Simulation summary

In1 Pd6 Sn1 in P4/mmm was studied in DFT-r2SCAN, where its V$_{zz}$(In) equals 0.63 ×10²¹ V/m², its EFG asymmetry (In) equals 0.00, its In quadrupolar coupling magnitude equals 11.7 MHz, its highest-frequency In NQR line equals 1.95 MHz, its V$_{zz}$(Sn) equals -0.51 ×10²¹ V/m² and its EFG asymmetry (Sn) equals 0.00.

Within r2SCAN+rVV10, TiOS in P21/m is found to have a V$_{zz}$(Ti) of -3.36 ×10²¹ V/m², an EFG asymmetry (Ti) of 0.87, a Ti quadrupolar coupling magnitude of 20.1 MHz, a highest-frequency Ti NQR line of 3.95 MHz, a V$_{zz}$(O) of 1.17 ×10²¹ V/m² and an EFG asymmetry (O) of 0.05.

Within r2SCAN+rVV10, C17H12FNO3 in P21 is found to have a V$_{zz}$(N) of -8.91 ×10²¹ V/m², an EFG asymmetry (N) of 0.11, a N quadrupolar coupling magnitude of 4.40 MHz, a highest-frequency N NQR line of 3.42 MHz, a V$_{zz}$(F) of 27.1 ×10²¹ V/m² and an EFG asymmetry (F) of 0.17.

F6 Ni1 Sc1 in R$\bar{3}$ was studied in r2SCAN+U, where its V$_{zz}$(Ni) equals 15.7 ×10²¹ V/m², its EFG asymmetry (Ni) equals 0.00, its Ni quadrupolar coupling magnitude equals 61.4 MHz, its highest-frequency Ni NQR line equals 30.7 MHz, its V$_{zz}$(Sc) equals -0.33 ×10²¹ V/m² and its EFG asymmetry (Sc) equals 0.00.

Within r2SCAN+rVV10, Cs3 Nb1 Se4 in Pnma is found to have a V$_{zz}$(Nb) of -1.20 ×10²¹ V/m², an EFG asymmetry (Nb) of 0.72, a Nb quadrupolar coupling magnitude of 9.26 MHz and a highest-frequency Nb NQR line of 1.48 MHz.

Cu2 Mg3 Y4 in C2/m was studied in DFT-r2SCAN, where its V$_{zz}$(Cu) equals 4.36 ×10²¹ V/m², its EFG asymmetry (Cu) equals 0.10, its Cu quadrupolar coupling magnitude equals 23.2 MHz and its highest-frequency Cu NQR line equals 11.6 MHz.

CsNiBr3 in P63/mmc was studied in r2SCAN+U+rVV10, where its V$_{zz}$(Cs) equals 3.88 ×10²¹ V/m², its EFG asymmetry (Cs) equals 0.00, its Cs quadrupolar coupling magnitude equals 0.322 MHz, its highest-frequency Cs NQR line equals 0.069 MHz, its V$_{zz}$(Ni) equals 0.25 ×10²¹ V/m² and its EFG asymmetry (Ni) equals 0.03.

Within DFT-r2SCAN, Y2Ir4GeSi3 in P-4m2 is found to have a V$_{zz}$(Y) of 4.16 ×10²¹ V/m², an EFG asymmetry (Y) of 0.16, a V$_{zz}$(Ge) of -4.50 ×10²¹ V/m², an EFG asymmetry (Ge) of 0.00, a Ge quadrupolar coupling magnitude of 21.3 MHz and a highest-frequency Ge NQR line of 3.55 MHz.

Within DFT-r2SCAN, Pt1 Sc1 in Pnma is found to have a V$_{zz}$(Sc) of 2.39 ×10²¹ V/m², an EFG asymmetry (Sc) of 0.66, a Sc quadrupolar coupling magnitude of 12.7 MHz and a highest-frequency Sc NQR line of 2.60 MHz.

KCuCl2F in I4/mcm was studied in r2SCAN+U, where its V$_{zz}$(K) equals 0.63 ×10²¹ V/m², its EFG asymmetry (K) equals 0.00, its K quadrupolar coupling magnitude equals 0.924 MHz, its highest-frequency K NQR line equals 0.462 MHz, its V$_{zz}$(Cu) equals -15.5 ×10²¹ V/m² and its EFG asymmetry (Cu) equals 0.50.

Within DFT-r2SCAN, Ag1 Pd4 Sc3 in R$\bar{3}$m is found to have a V$_{zz}$(Ag) of -0.87 ×10²¹ V/m² and an EFG asymmetry (Ag) of 0.00.

Within DFT-r2SCAN, Al3 C1 Hf5 in P6$_{3}$/mcm is found to have a V$_{zz}$(Al) of 2.03 ×10²¹ V/m², an EFG asymmetry (Al) of 0.32, an Al quadrupolar coupling magnitude of 7.18 MHz, a highest-frequency Al NQR line of 2.11 MHz, a V$_{zz}$(C) of -0.59 ×10²¹ V/m² and an EFG asymmetry (C) of 0.00.

spinel MnCr$_{2}$O$_{4}$ was studied in r2SCAN+U, where its V$_{zz}$(Mn) equals 0.00 ×10²¹ V/m², its V$_{zz}$(Cr) equals -2.07 ×10²¹ V/m², its EFG asymmetry (Cr) equals 0.00, its Cr quadrupolar coupling magnitude equals 7.52 MHz, its highest-frequency Cr NQR line equals 3.76 MHz and its V$_{zz}$(O) equals -0.163 ×10²¹ V/m².

Within r2SCAN+rVV10, F1 Hg1 K1 in P4/nmm is found to have a V$_{zz}$(K) of 3.04 ×10²¹ V/m², an EFG asymmetry (K) of 0.00, a K quadrupolar coupling magnitude of 4.43 MHz, a highest-frequency K NQR line of 2.22 MHz, a V$_{zz}$(F) of 1.29 ×10²¹ V/m² and an EFG asymmetry (F) of 0.00.

Within r2SCAN+U, Bi1 Ca1 Cr1 O5 in Pbca is found to have a V$_{zz}$(Ca) of -1.23 ×10²¹ V/m², an EFG asymmetry (Ca) of 0.70, a Ca quadrupolar coupling magnitude of 1.21 MHz, a highest-frequency Ca NQR line of 0.247 MHz, a V$_{zz}$(Bi) of -60.4 ×10²¹ V/m² and an EFG asymmetry (Bi) of 0.36.

Within DFT-r2SCAN, Al3 Hf2 Rh1 in P6$_{3}$/mmc is found to have a V$_{zz}$(Al) of -1.37 ×10²¹ V/m², an EFG asymmetry (Al) of 0.25, an Al quadrupolar coupling magnitude of 4.85 MHz and a highest-frequency Al NQR line of 1.44 MHz.

Within DFT-r2SCAN, Na3 O3 Sb1 in I$\bar{4}$3m is found to have a V$_{zz}$(Na) of 1.44 ×10²¹ V/m², an EFG asymmetry (Na) of 0.35, a Na quadrupolar coupling magnitude of 3.62 MHz, a highest-frequency Na NQR line of 1.85 MHz, a V$_{zz}$(Sb) of -28.2 ×10²¹ V/m² and an EFG asymmetry (Sb) of 0.00.

Within r2SCAN+U, Cl1 Cs3 O14 Te2 V4 in Pnnm is found to have a V$_{zz}$(Te) of -47.4 ×10²¹ V/m², an EFG asymmetry (Te) of 0.46, a V$_{zz}$(Cl) of -2.92 ×10²¹ V/m², an EFG asymmetry (Cl) of 0.34, a Cl quadrupolar coupling magnitude of 5.76 MHz and a highest-frequency Cl NQR line of 2.94 MHz.

Within r2SCAN+rVV10, C$_{6}$H$_{8}$KN$_{5}$O$_{2}$ in C2/c is found to have a V$_{zz}$(K) of -1.61 ×10²¹ V/m², an EFG asymmetry (K) of 0.81, a K quadrupolar coupling magnitude of 2.34 MHz, a highest-frequency K NQR line of 1.29 MHz, a V$_{zz}$(O) of -12.6 ×10²¹ V/m² and an EFG asymmetry (O) of 0.86.

B2 Co8 Ni1 Si4 in I$\bar{4}$2m was studied in DFT-r2SCAN, where its V$_{zz}$(Co) equals 2.60 ×10²¹ V/m², its EFG asymmetry (Co) equals 0.85, its Co quadrupolar coupling magnitude equals 26.4 MHz, its highest-frequency Co NQR line equals 5.23 MHz, its V$_{zz}$(Ni) equals -4.02 ×10²¹ V/m² and its EFG asymmetry (Ni) equals 0.00.

Within DFT-r2SCAN, Al1 Au1 Ca1 In1 in Amm2 is found to have a V$_{zz}$(In) of -4.03 ×10²¹ V/m², an EFG asymmetry (In) of 0.81, an In quadrupolar coupling magnitude of 75.3 MHz, a highest-frequency In NQR line of 11.9 MHz, a V$_{zz}$(Al) of 1.77 ×10²¹ V/m² and an EFG asymmetry (Al) of 0.49.

Within DFT-r2SCAN, Ag2 Al1 Zn5 in Pbam is found to have a V$_{zz}$(Al) of -0.62 ×10²¹ V/m², an EFG asymmetry (Al) of 0.67, an Al quadrupolar coupling magnitude of 2.20 MHz and a highest-frequency Al NQR line of 0.616 MHz.

Within r2SCAN+rVV10, B2 Bi2 O7 Sr1 in P6$_{3}$/m is found to have a V$_{zz}$(Sr) of -6.05 ×10²¹ V/m², an EFG asymmetry (Sr) of 0.48, a Sr quadrupolar coupling magnitude of 44.6 MHz, a highest-frequency Sr NQR line of 7.29 MHz, a V$_{zz}$(Bi) of -37.5 ×10²¹ V/m² and an EFG asymmetry (Bi) of 0.73.

Al3 Ga1 Ti2 in Cmmm was studied in DFT-r2SCAN, where its V$_{zz}$(Ti) equals 1.65 ×10²¹ V/m², its EFG asymmetry (Ti) equals 0.91, its Ti quadrupolar coupling magnitude equals 9.83 MHz, its highest-frequency Ti NQR line equals 1.92 MHz, its V$_{zz}$(Ga) equals 7.54 ×10²¹ V/m² and its EFG asymmetry (Ga) equals 0.45.

Within DFT-r2SCAN, Ir1 Nb1 Ta2 in P4$_{2}$/mmc is found to have a V$_{zz}$(Ta) of 11.8 ×10²¹ V/m², an EFG asymmetry (Ta) of 0.48, a Ta quadrupolar coupling magnitude of 907 MHz, a highest-frequency Ta NQR line of 190 MHz, a V$_{zz}$(Nb) of 9.57 ×10²¹ V/m² and an EFG asymmetry (Nb) of 0.00.

As2 Mn1 Sc3 Zr3 in P$\bar{6}$2m was studied in DFT-r2SCAN, where its V$_{zz}$(Sc) equals 0.55 ×10²¹ V/m², its EFG asymmetry (Sc) equals 0.89, its Sc quadrupolar coupling magnitude equals 2.93 MHz, its highest-frequency Sc NQR line equals 0.574 MHz, its V$_{zz}$(Zr) equals -4.34 ×10²¹ V/m² and its EFG asymmetry (Zr) equals 0.10.

Hf2 Ni9 Sc1 in R$\bar{3}$m was studied in DFT-r2SCAN, where its V$_{zz}$(Sc) equals 2.87 ×10²¹ V/m², its EFG asymmetry (Sc) equals 0.00, its Sc quadrupolar coupling magnitude equals 15.3 MHz, its highest-frequency Sc NQR line equals 3.27 MHz, its V$_{zz}$(Hf) equals 5.69 ×10²¹ V/m² and its EFG asymmetry (Hf) equals 0.00.

B1 Nb1 Ni1 in C2/m was studied in DFT-r2SCAN, where its V$_{zz}$(Nb) equals 3.74 ×10²¹ V/m², its EFG asymmetry (Nb) equals 0.81, its Nb quadrupolar coupling magnitude equals 29.0 MHz, its highest-frequency Nb NQR line equals 4.56 MHz, its V$_{zz}$(Ni) equals -0.35 ×10²¹ V/m² and its EFG asymmetry (Ni) equals 0.94.

Al5 Ca1 Cu2 in Immm was studied in DFT-r2SCAN, where its V$_{zz}$(Ca) equals 2.25 ×10²¹ V/m², its EFG asymmetry (Ca) equals 0.03, its Ca quadrupolar coupling magnitude equals 2.22 MHz, its highest-frequency Ca NQR line equals 0.476 MHz, its V$_{zz}$(Cu) equals -0.27 ×10²¹ V/m² and its EFG asymmetry (Cu) equals 0.34.

Ba1 Ge3 S9 Sr2 in P$\bar{1}$ was studied in r2SCAN+rVV10, where its V$_{zz}$(Ba) equals 8.49 ×10²¹ V/m², its EFG asymmetry (Ba) equals 0.81, its Ba quadrupolar coupling magnitude equals 48.4 MHz and its highest-frequency Ba NQR line equals 26.8 MHz.

Hf3 Pd2 Ru1 in P4/mmm was studied in DFT-r2SCAN, where its V$_{zz}$(Ru) equals -1.24 ×10²¹ V/m², its EFG asymmetry (Ru) equals 0.00, its Ru quadrupolar coupling magnitude equals 13.8 MHz and its highest-frequency Ru NQR line equals 4.15 MHz.

Cs4Tl3AgBr8 in R-3m was studied in r2SCAN+rVV10, where its V$_{zz}$(Tl) equals 5.22 ×10²¹ V/m², its EFG asymmetry (Tl) equals 0.48, its V$_{zz}$(Ag) equals 1.53 ×10²¹ V/m² and its EFG asymmetry (Ag) equals 0.01.